compound  system  functional  remark  result
amorphous Si<sub>3</sub>N<sub>4</sub> film surface with NH<sub>2</sub> and NH site densities of 4.3 and 4.3 nm⁻², respectively  reaction N-H* + HfCp(NMe2)3 → N-Hf(C5H5)(NMe2)2* + HNMe2 (HfCp(NMe2)3 = (cyclopentadienyl)tris(dimethylamido)hafnium) at a full inhibitor layer of acetylacetone (enol) (bound by Hacac + NH2* → C5H7O2* + NH3; 3.4 per nm²), less one molecule per cell,, 1.16 nm² cell  optB88-vdW//r2SCAN+rVV10  not checked against measurements; from a constrained structure, not a true saddle; its edge-sharing tetrahedra may be unusually reactive; one patch of a glass that a learned potential made; the slab has a lower form  transition-state energy (relative to the separated reactants) 1.11 eV; activation barrier (from the adsorbed state) 2.27 eV; shift of the transition-state energy by the inhibitor (inhibited less uninhibited surface, each at its best site) 1.72 eV
Cl_i in an m-ZrO<sub>2</sub>(010) stack between TiN(001) electrodes with 5.5 O/nm² in excess  2.3 Å from the electrode's outer plane at interface 1, 9.2×10¹³ per cm²  LAK  one site in one model; only its sign was checked against measurements  shift of the electron barrier (positive if the effective work function rises) 0.06 eV